Simulation summary

Calculations on an additional tungsten atom in the amorphous WSi<sub>2</sub> matrix (relaxed from the largest voids, mean over sites) with r2SCAN meta-GGA (remark: not checked against measurements; a learned potential made the glass; the glass settled further at some sites) yield a solution energy (against bulk W) of 0.19 eV.
Calculations on the etch step (*O)Si(CH3)3 + FNO(g) → (*O)SiF(CH3)2 + CH3(NO)(g) (FNO replacing CH3) on silylated alpha-cristobalite SiO<sub>2</sub> (101) surface, 2.4 O-SiMe3 and 2.4 OH per square nanometer (1.63 nm² cell) with HSE06-D3(BJ)//r²SCAN+rVV10 (remark: not checked against measurements; a better way to the gas may need less; a structure isn't fully relaxed) yield a desorption energy of the gaseous product of 0.37 eV.
Calculations on Mo3S4 [R-3] (r2SCAN structure) with r2SCAN meta-GGA yield a product ρλ of resistivity and mean free path (constant mean free path, along a) of 37.1 ×10⁻¹⁶ Ω m², a product ρλ of resistivity and mean free path (constant mean free path, along c) of 32.1 ×10⁻¹⁶ Ω m² and a product ρλ of resistivity and mean free path (constant mean free path, from the conductivity's mean over directions) of 35.3 ×10⁻¹⁶ Ω m².
Calculations on a Ga atom (bonded to 6 O; 3.90 Å from the defect) at an O vacancy holding two H (charge 0; as two H on metals; the missing O was bonded to 3 In and 1 Zn; nearest metals In at 2.1 Å, In at 2.1 Å, In at 2.1 Å, In at 3.3 Å and In at 3.8 Å) in amorphous oxide with a metal composition of In:Ga:Zn = 4:1:1 with HSE06 on r²SCAN geometries (remark: such values missed their lab check; a learned potential made the glass; includes a lasting rearrangement of the glass) yield a quadrupole coupling C_Q of ⁷¹Ga of -23.3 MHz.
With r²SCAN on PBEsol geometries, we obtain for randomly distributed Si vacancies in TiSi (titanium monosilicide) [Pnma, #62] (3.1 per 100 lattice sites, or 6% of the Si sites) a rough share of the projected density of states at the Fermi level (on Ti) of 97 % and a rough share of the projected density of states at the Fermi level (on Si) of 3 %.
Calculations on O-site C in o-hafnia [Pca2<sub>1</sub>, #29] (charge +3, spin 1/2, on the O site with 4 Hf at a mean 2.18 Å, about C1 symmetry, nucleus: Hf with 6 O at 2.05 to 2.18 Å and 1 C at 2.35 Å, 2.35 Å from the atom with the most spin) with HSE06 hybrid DFT (remark: the electron may be partly the host's own) yield a net spin on the atom (in its Voronoi cell) of 0.056 electrons, a net p spin on the atom (in its PAW sphere) of 0.002 electrons and a net d spin on the atom (in its PAW sphere) of 0.050 electrons.
With PBEsol ΔSCF on r²SCAN geometries, we obtain for Ag at an interstitial site in beta-silicon nitride (charge +1, atom: Ag with 9 N at 2.39 to 2.82 Å and 5 Si at 2.75 to 3.08 Å, part of the defect) (remark: such values missed their lab check, which had only other elements) a core-level Ag 3d binding-energy shift (relative to Ag on Si's site at charge -3) of 4.20 eV.
With ωB97X-D3(BJ), we obtain for the gas-phase ligand-exchange reaction RhCl(CO)<sub>2</sub> + SiH<sub>2</sub>I<sub>2</sub> → RhI(CO)<sub>2</sub> + SiH<sub>2</sub>ClI an activation entropy at 298 K and 1 bar (from separated reactants, singlet path) of -194.2 J/(mol K) and a zero-point contribution to the activation enthalpy (from separated reactants, singlet path) of 4.4 kJ/mol.
Calculations on an O atom (neighbours In at 2.06 Å (which has 5 O), In at 2.08 Å (6 O), In at 2.14 Å (6 O)) in amorphous ternary oxide containing indium and gallium in a mole ratio of 1 to 1 (defect-free, quenched sample 4, 1 eV broadening, energy scale calibrated to ZnO's measured peak) with r²SCAN with a full core hole (remark: such values missed their lab check; a learned potential made the glass) yield an onset of the O K-edge absorption (where the cross-section reaches 0.25 Mb) of 531.40 eV, a centroid of the O K-edge absorption (over 528 to 548 eV) of 538.20 eV, a peak energy of the O K-edge absorption (1st of 4 peaks) of 533.2 eV, a peak energy of the O K-edge absorption (2nd of 4 peaks) of 536.0 eV, a peak energy of the O K-edge absorption (3rd of 4 peaks) of 538.4 eV and a peak energy of the O K-edge absorption (4th of 4 peaks) of 546.0 eV.
With ωB97M-V/SMD//B3LYP-D4 with no outer waters, we obtain for aqueous [Au(OH)2(H2O)2]⁺ (square planar, singlet) a HOMO energy of -10.987 eV, a LUMO energy (may be a diffuse state) of -1.217 eV, a continuum solvation energy of -364.2 kJ/mol and a dipole moment (about the center of mass) of 8.45 D.
With RPBE//r²SCAN+rVV10, we obtain for an inhibitor layer of thiophene (bound by thiophene → C4H3S* + ½ H2) on TiN(100) (clean surface) (1.78 nm² cell) (remark: r2SCAN+rVV10 missed its lab check on layers' densities and losses; its electronic state is in doubt; this layer may not form) a saturation coverage (until sites run out or further molecules gain over 0.5 eV less than the first) of 3.9 molecules per nm².
With r2SCAN meta-GGA, we obtain for an O atom (bonded to 3 In and 1 Zn; 3.27 Å from the defect) at an O vacancy (charge 0; the missing O was bonded to 2 In and 1 Zn; nearest metals In at 1.7 Å, In at 1.9 Å, Zn at 2.1 Å, In at 3.4 Å and In at 3.5 Å) in amorphous oxide with a metal composition of In:Ga:Zn = 10:1:1 (remark: not checked against measurements; a learned potential made the glass; it may ionize in a larger cell; with the core hole its sign may differ) an initial-state O 1s binding-energy shift (relative to its element's mean in the defect-free film) of -0.57 eV and an initial-state O 1s binding-energy shift (relative to the same atom without the defect) of -0.01 eV.